We ran HSE on BeHg3Te3S (space group R3m) and found that its conduction-band effective mass is 0.09 m_0.
When BaTaNbF6 (space group P312) is calculated with HISS+SOC, the conduction-band effective mass is 0.16 m_0.
We ran AM05 on Ga2BP3 (space group I-4m2) (in the Al2BP3 lattice) and found that its conduction-band effective mass is 0.34 m_0.
We ran GGA-PBEsol on InC3O6H3 (space group R3m) and found that its conduction-band effective mass is 0.58 m_0.
We ran AM05 on Rb3KH4 (space group Cmmm) (remark: doubtful) and found that its conduction-band effective mass is 0.50 m_0.
We ran AM05 on PbZn3Se2Te2 (space group Pm) and found that its conduction-band effective mass is 0.18 m_0.
We ran vdW-DF2 on CaAg2Se2 (space group P-3m1) and found that its conduction-band effective mass is 0.08 m_0.
We ran HSE on CsRbSn2F6 (space group Amm2) (remark: doubtful) and found that its conduction-band effective mass is 5.69 m_0.
When CsInTe (space group P3m1) is calculated with r²SCAN, the conduction-band effective mass is 0.37 m_0.
We ran GGA-PBEsol on NaLiMgS2 (space group P3m1) and found that its conduction-band effective mass is 0.27 m_0.
When Sr2MgI6 (space group C2/m) is calculated with rVV10, the conduction-band effective mass is 0.33 m_0.
When Rb3SbSe4 (space group I-43m) is calculated with GGA-PBEsol (remark: doubtful), the conduction-band effective mass is 0.66 m_0.
When Be2CuGaS4 (space group I-42m) is calculated with MVS, the conduction-band effective mass is 0.46 m_0.
When CsYIn2Br6 (space group R3) is calculated with WC, the conduction-band effective mass is 1.92 m_0.
When SrSn3Te3Se (space group Amm2) is calculated with HSE, the conduction-band effective mass is 0.11 m_0.
When Au3NbSe2Te2 (space group Cmm2) is calculated with r²SCAN, the conduction-band effective mass is 0.33 m_0.
We ran optB88-vdW on InGaSSe (space group R3m) and found that its conduction-band effective mass is 0.13 m_0.
We ran r2SCAN+D3(BJ)-ATM on SrCl4 (space group P-1) (remark: doubtful) and found that its conduction-band effective mass is 1.76 m_0.
We ran MVS on CuCd2GaS4 (space group I-4) and found that its conduction-band effective mass is 0.19 m_0.
When Mg3Zn2HgS6 (space group P3m1) is calculated with vdW-DF, the conduction-band effective mass is 0.22 m_0.
When Cu2Sc2S3Te (space group C2) is calculated with r2SCAN+SOC, the conduction-band effective mass is 0.58 m_0.
We ran r²SCAN on Be2SnGeP4 (space group I-4) and found that its conduction-band effective mass is 0.35 m_0.
We ran rVV10 on ZrSn2S3Se3 (space group P3m1) and found that its conduction-band effective mass is 0.49 m_0.
When Li2TeI4Br2 (space group C2) is calculated with rVV10 (remark: doubtful), the conduction-band effective mass is 0.36 m_0.
We ran DFT-LDA on KInO2 (space group P63/mmc) and found that its conduction-band effective mass is 0.31 m_0.
We ran DFT-LDA on AgCd2AlTe4 (space group I-42m) and found that its conduction-band effective mass is 0.07 m_0.
We ran r²SCAN on AgZnNO4 (space group I-4) and found that its conduction-band effective mass is 0.40 m_0.
We ran DFT-LDA on Al2AsSb (space group Pmm2) and found that its conduction-band effective mass is 0.26 m_0.
We ran GGA-PBEsol on MgAg2SiSe4 (space group Pmn21) and found that its conduction-band effective mass is 0.13 m_0.
We ran BEEF-vdW on ScFBrI (space group R3m) (remark: doubtful) and found that its conduction-band effective mass is 1.50 m_0.
We ran DFT-LDA on MnZn3Te4 (space group P-42m) and found that its conduction-band effective mass is 0.20 m_0.
We ran mBJ on LiCdPSe4 (space group I-4) and found that its conduction-band effective mass is 1.33 m_0.